DFT results

According to GGA-PBEsol, SrZrSi2O7 in C2, No. 5 has a directionally averaged hole effective mass (harmonic mean) of 2.569 m0, a G_Hill of 59.85 GPa, an aggregate Young's modulus Y (VRH) of 156.4 GPa, a Poisson's ratio (Voigt–Reuss–Hill average) of 0.307 and an isotropic aggregate V_P of 7.261 km/s.
At the DFT-LDA level, K2SnSeTe in P21/m, No. 11 shows a directionally averaged hole effective mass (harmonic mean) of 0.341 m0.
According to AM05, Na2MgC2O6 in R-3m, No. 166 has a directionally averaged hole effective mass (harmonic mean) of 1.721 m0.
At the r2SCAN meta-GGA level, Sc2InAl3N6 in P-3m1 shows a directionally averaged hole effective mass (harmonic mean) of 0.654 m0.
At the BEEF-vdW level, Sc2InYN4 in P4mm, No. 99 shows a directionally averaged hole effective mass (harmonic mean) of 0.397 m0.
At the BEEF-vdW level, Ba2CdGa2O6 in C2/m (remark: doubtful) shows a directionally averaged hole effective mass (harmonic mean) of 1.481 m0.
At the r2SCAN meta-GGA level, Sr2PbGe3Sb3As in Cm (remark: doubtful: the gap is so narrow that the bands may be inverted) shows a directionally averaged hole effective mass (harmonic mean) of 0.216 m0.
At the HSE06 hybrid DFT level, SnGe7Si4 in P3m1, No. 156 (remark: doubtful: the gap is so narrow that the bands may be inverted) shows a directionally averaged hole effective mass (harmonic mean) of 0.146 m0.
At the GGA-PBEsol level, Be2Zn2SeS3 in Cm, No. 8 shows a directionally averaged hole effective mass (harmonic mean) of 0.404 m0, a G_Hill of 45.14 GPa, an aggregate Young's modulus Y (VRH) of 114.6 GPa, a Γ-point frequency of the computational cell's topmost phonon branch of 568.8 cm^-1, a formation energy referenced to the Cm phases of BeZnSe2 and BeZnS2 of 5.062 meV per atom and a Poisson's ratio (Voigt–Reuss–Hill average) of 0.270.
At the r2SCAN+D3(BJ) level, ZnSiGeO5 in C2/c, No. 15 (remark: doubtful) shows a directionally averaged hole effective mass (harmonic mean) of 2.514 m0.
According to GGA-PBEsol, AgCu2VSe4 in P-42m, No. 111 has a directionally averaged hole effective mass (harmonic mean) of 0.572 m0, a G_Hill of 17.58 GPa, an aggregate Young's modulus Y (VRH) of 45.20 GPa, a c11 of 73.16 GPa and a c12 of 18.66 GPa.
At the AM05 level, Ba2LuFeO6 in Fm-3m, No. 225 (remark: not the ground state; doubtful: the gap is so narrow that the bands may be inverted) shows a directionally averaged hole effective mass (harmonic mean) of 1.940 m0.
At the vdW-DF3-opt2 level, CaCuTeF in P4/nmm, No. 129 shows a directionally averaged hole effective mass (harmonic mean) of 0.472 m0, a c11 of 119.0 GPa, a c12 of 32.97 GPa, a c13 of 48.38 GPa and a c33 of 79.21 GPa.
According to r2SCAN+rVV10, CsCdTlCl6 in P312, No. 149 (remark: doubtful) has a directionally averaged hole effective mass (harmonic mean) of 6.576 m0.
At the BEEF-vdW level, MgThBr6 in P-31m, No. 162 shows a directionally averaged hole effective mass (harmonic mean) of 2.367 m0, a G_Hill of 4.44 GPa, an aggregate Young's modulus Y (VRH) of 11.52 GPa, a c11 of 13.32 GPa, a c12 of 4.15 GPa and a c13 of 2.60 GPa.
According to GGA-PBEsol, CsRb2At3 in P-3m1, No. 164 has a directionally averaged hole effective mass (harmonic mean) of 0.889 m0, a G_Hill of 4.36 GPa, an aggregate Young's modulus Y (VRH) of 11.38 GPa, a c11 of 15.40 GPa and a c12 of 5.37 GPa.